Simulation summary

Task: estimate the HSE06 (relaxed in HSE06) result for the O-site N dopant in amorphous InGaZnO (In/Ga/Zn = 3/2/1) (O site originally coordinated by two Ga (1.88, 1.89 Å) and two In (2.25, 2.29 Å), Fermi level at the CBM, relative to ½N2 and ½O2) (remark: a learned potential made the glass; not checked against measurements, and a related check on crystals missed; one site in one model).
Answer: E_f (q = +1) 5.54 eV, E_f (q = 0) 4.88 eV and E_f (q = -1) 3.84 eV

Q: What does RPBE//r2SCAN+rVV10 give for the reaction PH3(g) → PH2* + H* (dissociative adsorption) at neighbouring atoms of two dimers in one row (bare Si and bare Si) on clean (001) surface of silicon with 2×1 periodicity (slab model with a 2.36 nm² lateral cell) (remark: not checked against measurements; the path was followed in a higher electronic state)?
A: The E(product) − E(separated reactants) is -1.46 eV.

Q: What does HSE give for a zinc antisite on the gallium site next to a lithium-for-zinc substitution (Zn_Ga–Li_Zn) in InGaZnO4 (P2/m) (no cation disorder, lowest-energy defect geometry at each charge) (remark: not checked against measurements)?
A: The relaxation volume ΔV_rel of the +1 charge state, Fermi energy at the valence band edge is 6.4 Å^3 and the charge-state +1 relaxation volume, Fermi level pinned to the conduction band edge is 10.1 Å^3.

Q: What does RPBE//rev-vdW-DF2 give for N2* on tetragonal MoSi2(110) (Mo/Si termination) (remark: the same calculation in rev-vdW-DF2 missed its lab check on binding energies)?
A: The ΔG of adsorption at 200 °C and a pressure of 10 Pa, harmonic adsorbate model is 0.54 eV, the ΔG of adsorption at 300 °C and a pressure of 10 Pa, harmonic adsorbate model is 0.76 eV and the ΔG of adsorption at 400 °C and a pressure of 10 Pa, harmonic adsorbate model is 0.98 eV.